Calculations on fluorine incorporated on the arsenic sublattice (F_As) in ordered AlSb₀.₁₂₅As₀.₈₇₅ [F4̄3m] (ordered-alloy host, Wyckoff position 24g, coordinated by 4 Al atoms (mean bond length 2.47 Å)) with r2SCAN yield a Bader charge on F for defect charge state q = +2 of -0.97 e and a Bader charge on F for defect charge state q = 0 of -1.00 e.